Calculations on LaRuGeSi (space group P2₁/m) with DFT-r2SCAN yield an E_form of -0.91 eV/atom.
Calculations on ordered Ga₀.₅Al₀.₅Sb (space group R3m) with r2SCAN+rVV10 yield an elastic constant C11 of 107 GPa, an elastic constant C12 of 34.5 GPa, an elastic constant C13 of 28.3 GPa, an elastic constant C33 of 113 GPa, an elastic constant C44 of 29.6 GPa and an elastic constant C14 of -8.9 GPa.
Calculations on Sr₂MgSbO₆ (space group Fm3̄m) with DFT-r2SCAN yield a frequency of the uppermost O NQR line of 0.778 MHz.
With DFT-r2SCAN, we obtain for SrRh₂H₇ (space group Cmmm) a N(E_F) of 0.075 per eV per atom.
With DFT-r2SCAN, we obtain for BaRu₂Si₂ (space group Fddd) a mean Bader effective charge Q_B of Ba of 1.32 e, a mean Bader effective charge Q_B of Ru of -1.12 e and a mean Bader effective charge Q_B of Si of 0.46 e.
Calculations on LaRh₆Ge₃Sb (space group P6̄m2) with DFT-r2SCAN yield a resistivity–mean free path product along the worst axis of 24.2 ×10⁻¹⁶ Ω m².
Calculations on Ba₃ZrV₂O₉ (space group C2) with r2SCAN+U yield a volume of 13.3 Å³ per atom.
Calculations on NaAlF₄ (space group P2₁/c) with DFT-r2SCAN yield a nearest-neighbour Al–F distance of 1.75 Å and a nearest-neighbour Na–F distance of 2.21 Å.
With r2SCAN+rVV10, we obtain for Cs6TaP4 (space group P63mc) an orbital-resolved DOS at E_F for Ta 5d (eV⁻¹ per Ta atom) of 0.027 and an orbital-resolved DOS at E_F for P 3p (eV⁻¹ per P atom) of 1.64.
Calculations on Na₂Si₃P₃ (space group C2/m) with r2SCAN shifted to the HSE06 gap yield a long-wavelength limit of the optical refractive index n_∞ of 2.80, an optical dielectric constant of 7.85, an optical constant n at 589 nm of 3.15, a Δn (long-wavelength limit) of 0.293, a birefringence (λ = 589 nm) of 0.369 and a direct absorption onset at α = 1 μm⁻¹ of 2.23 eV.
With r2SCAN shifted to the HSE06 gap, we obtain for Sm5DyN6 (space group C2/m) (remark: 4f levels left out) a calculated optical absorption onset relative to E_g of 0.24 eV, a direct absorption onset at α = 10 μm⁻¹ of 0.97 eV, a coefficient of direct absorption for 589 nm light of 23 per μm and a photovoltaic efficiency limit of a 0.5 μm film from direct optical transitions of 19.1 %.
Calculations on C₄H₆N₆O₆ (space group P1̄) with r2SCAN + SOC yield a VB spin splitting of 0.00 meV, a coefficient α of the SOC-induced valence-band spin splitting of 0.00 eV Å, a spin splitting of the conduction band of 0.00 meV and a spin-splitting parameter α of the conduction band of 0.00 eV Å.
With DFT-r2SCAN, we obtain for Zr4SnGe (space group P4/mcc) a mean Bader effective charge Q_B of Zr of 0.78 e, a mean Bader effective charge Q_B of Sn of -1.45 e and a mean Bader effective charge Q_B of Ge of -1.69 e.
Calculations on K₂IrH₂F₈ (space group P2₁/c) with DFT-r2SCAN yield a ⟨V_Bader⟩(K) of 19.3 Å³, a ⟨V_Bader⟩(Ir) of 12.2 Å³, a ⟨V_Bader⟩(H) of 1.0 Å³ and a ⟨V_Bader⟩(F) of 16.2 Å³.
Calculations on V6MnGa (space group Pm-3) with DFT-r2SCAN yield a slope of ln(magnetic moment) vs. ln(volume) of 3.13 and a bulk modulus (K) of 165 GPa.
Calculations on Rb₂KAg₃P₂ (space group R3̄m) with r2SCAN+rVV10 shifted to the HSE06 gap yield a real part of the refractive index at 589 nm with the electric field perpendicular to c of 3.48 and a refractive index n_c at 589 nm of 2.86.
With r2SCAN+rVV10 shifted to the HSE06 gap, we obtain for K₂LiNpSe₄ (space group P2/m) a long-wavelength limit of the optical refractive index n_∞ of 2.67, an optical dielectric constant of 7.15, an optical constant n at 589 nm of 2.53, a Δn (long-wavelength limit) of 0.565, a birefringence (λ = 589 nm) of 0.539 and a direct absorption onset at α = 1 μm⁻¹ of 1.14 eV.
With DFT-r2SCAN, we obtain for ordered ZnSe₀.₂S₀.₈ (space group P3m1) an electron density-of-states effective mass of 0.19 m_e, a CB effective density of states at 300 K of 2.1e+18 cm⁻³, an energy difference between the first and second conduction bands of 0.24 eV, a hole effective mass m_h* of 0.97 m_e, a density-of-states mass m_d* for holes of 1.5 m_e and a 300 K effective density of valence-band states N_V of 4.4e+19 cm⁻³.
Calculations on RbFe(SeO₃)(SeO₄) (space group R3̄m) with r2SCAN+U yield a ⟨V_Bader⟩(Rb) of 26.9 Å³, a ⟨V_Bader⟩(Fe) of 7.6 Å³, a ⟨V_Bader⟩(Se) of 11.6 Å³ and a ⟨V_Bader⟩(O) of 16.3 Å³.
Calculations on Ta₅Ge₃C (space group P6₃/mcm) with DFT-r2SCAN yield an elastic constant C11 of 404 GPa, an elastic constant C12 of 152 GPa, an elastic constant C13 of 121 GPa, an elastic constant C33 of 356 GPa and an elastic constant C44 of 98.2 GPa.
With r2SCAN+rVV10 shifted to the HSE06 gap, we obtain for CaSn₂Te₃ (space group P3̄m1) a long-wavelength limit of the optical refractive index n_∞ of 4.07, an optical dielectric constant of 16.5, an optical constant n at 589 nm of 5.78, a Δn (long-wavelength limit) of 0.227, a birefringence (λ = 589 nm) of 0.342 and a direct absorption onset at α = 1 μm⁻¹ of 1.14 eV.
With DFT-r2SCAN, we obtain for Y4Al2O9 (space group P21/c) a shear modulus of elasticity of 70.1 GPa, an E of 181 GPa, a Poisson coefficient of 0.29, a D_calc of 4.51 g cm⁻³, a bulk modulus (K) of 143 GPa and an A_U of 0.07. In the lab, it shows a density of 4.497 g/cm³ (ceramic, 99.5% dense, spark plasma sintered at 1800 C, Archimedes).
Calculations on V3Cr2Ni (space group P4/mmm) with DFT-r2SCAN yield a colour parameter L* of 79, a CIE a* of 2, a CIE b* of -5 and a chroma in the CIE L*a*b* colour space of 5.
Calculations on BaCuSb (space group P6₃/mmc) with r2SCAN+rVV10 yield a bulk-to-shear modulus ratio of 1.51, a longitudinal acoustic velocity of 3.94 km s⁻¹, a transverse wave speed c_T of 2.34 km s⁻¹, an average sound speed v_avg of 2.59 km s⁻¹, a Debye temperature T_D of 252 K and a lower limit of lattice thermal conductivity of 0.51 W/mK.